Computed values

ZrW2(111) with a MoC(10-10) overlayer by r²SCAN+rVV10 => work of separation 6.25 J m-2, minimum distance across the interface d_min 1.98 Å, work function of MoC minus that of ZrW2 0.61 eV
V2O5(001) with a LuVO4(100) overlayer by r²SCAN+rVV10 => work of separation 0.50 J m-2, minimum distance across the interface d_min 2.42 Å, interfacial dipole energy 0.48 eV
MnS(100) with a CoPt(001) overlayer by r²SCAN+rVV10 (remark: this method failed a lab check: work of separation) => work of separation 2.14 J m-2
RbLuO2(10-14) with a SrMoO4(112) overlayer by r²SCAN+rVV10 => work of separation 0.86 J m-2, minimum distance across the interface d_min 2.48 Å, interfacial dipole energy 2.05 eV